compound, system, theory, remark, result
Al(EtCp)Cl2 adsorbed on Al/Co-terminated CoAl(110), -, RPBE//rev-vdW-DF2, the same calculation in rev-vdW-DF2 missed its lab check, "adsorption energy (negative if bound) -1.11 eV; formation energy (against Al(s), CH4(g), HCl(g) and H2(g)) 4.80 eV"
atomic N on the GaN(0001) surface with its top Ga atoms 75% OH-capped and 25% H2O-capped, 0.95/nm² coverage, RPBE-D3//r2SCAN+rVV10, "not checked against measurements; the slab has an unscreened polarization field; the surface is metastable, as it has a lower form; at best metastable, as a reacted form is lower in r2SCAN+rVV10; a bond of the surface opens", adsorption energy (negative if bound) -1.05 eV; adsorption energy (against half a free N2 molecule) 4.01 eV